{"compound": "4H-SiC", "system": "Sn_C center, 4H polytype, hexagonal (h) C site, charge +2", "method": "r2SCAN + T-matrix", "remark": "not checked against measurements; the defect's scattering is probably a little low; a weak resonance can come from the cell's size; rough, as its electronic state depends on the k-points", "resonant phonon-scattering frequency [THz]": 2.9}